Formula, Symmetry, Case, Functional, Remark, Result
reaction Pt(CH3)3(Cp)* → Pt(CH3)3* + (Cp)* on Si-terminated PtSi(011) (axes b < a < c) precovered with 17.7 Pt per nm², -, 1.58 nm² cell, rev-vdW-DF2, "the barrier may be far too high, as the path may not begin at the reactant's lowest pose; the surface itself rearranges", Pt-C distance in the transition state (breaking bond) 2.54 Å; magnitude of the transition state's imaginary frequency (rigid slab) 39 cm-1; net Bader charge on the adsorbate in the transition state 0.28 e; zero-point correction to the forward barrier 0.01 eV
wet-etch step in which aqueous F⁻ breaks the Hf-O bond of the HfO2 cluster model Hf(OH)3-OHf(OH)3, -, "3 further explicit waters, etchant at 1 mol/L, a path on which the metal first binds the new group", r²SCAN-D4/SMD//B3LYP-D4, "this method missed its lab check; the metal has fewer neighbors than in many solids, so may react far more easily than its film; the metal may hold too few waters; ωB97M-V's barriers on metals are below measured ones; forms with a further bridge, which can be much lower, were left out", "Gibbs energy barrier at 25 °C (largest rise from the reactants or any minimum reached first) 53.7 kJ/mol; log10 of the Eyring rate per bond in s⁻¹ (25 °C, 1 mol/L of etchant) 3.4"
the aqueous oxidation of the Si-Sn bond of Si(OH)3-SnH3 (a cluster model of SiGeSn) by peracetic acid, -, "3 further explicit waters, etchant at 1 mol/L, a second alternative to the lowest path found, multistep oxidation", LC-ωPBE-D3(BJ)/SMD//B3LYP-D4, this method missed its lab check, Gibbs energy barrier at 25 °C (largest rise from the reactants or any minimum reached first) 77.1 kJ/mol
alpha-quartz GeO2, P3121, "Al_{Ge}-P_{Ge} associate, charge +1, spin 1/2, about C1 symmetry, nucleus: P with 4 O at 1.52 to 1.55 Å, part of the defect, 4.12 Å from the atom with the most spin", HSE06, "HSE06, which gave the structure, may spread the hole too far; the isotropic part lacks core polarization", principal ³¹P hyperfine value (smallest in size) 0.21 MHz; principal ³¹P hyperfine value (middle in size) -0.85 MHz; principal ³¹P hyperfine value (largest in size) -1.07 MHz
beta-Ga2O3, -, "N_{O}-Ga_{i} associate, charge +1, spin 1/2, on the O site with 3 Ga at a mean 1.87 Å, about Cs symmetry, nucleus: O with 3 Ga at 1.84 to 1.98 Å, 3.08 Å from the atom with the most spin, mean of 2 alike", HSE06, this charge is never the stable one, net p spin on the atom (in its PAW sphere) 0.056 electrons
β-Ga2O3 (C2/m) with 4.17% P occupancy of the Ga sublattice (N_P = 1.6×10²¹ cm⁻³), -, "periodic array of neutral dopants, site beside 4 O, at the undoped r2SCAN lattice, site symmetry m, no spin-orbit coupling", TASK on r²SCAN geometries, "not checked against measurements; another form is close in energy, and other methods may prefer it", calculated mean energy of the impurity band in the gap (above the valence band edge) 2.85 eV; calculated bottom of the impurity band in the gap (above the valence band edge) 2.63 eV; calculated top of the impurity band in the gap (above the valence band edge) 2.90 eV; filling of the impurity band in the gap 100 %; share on P of the impurity band in the gap 35 %; share on P's neighbors of the impurity band in the gap 45 %
bare Cu(100), -, "ordered monolayer of C6H6O (R-OH → RO* + ½ H2, R = phenyl), 4.51 molecules per nm², 2 per cell", BEEF-vdW on rev-vdW-DF2 geometries, this kind of calculation missed its lab check; such changes were mostly too negative, change in work function on coating -0.14 eV
8-formula-unit perovskite BaTiO3 cell containing 1 Zn in place of Ti and 1 vacant O site, -, "lowest arrangement found, stress-free, space group Cm, pseudocubic axes a ≤ b ≤ c", PBEsol on r²SCAN+rVV10 geometries, not checked against measurements, mean Born effective charge of Zn along a 3.21 e; mean Born effective charge of Zn along b 3.21 e; mean Born effective charge of Zn along c 1.62 e; mean Born effective charge of O along a -2.99 e; mean Born effective charge of O along b -2.99 e; mean Born effective charge of O along c -2.75 e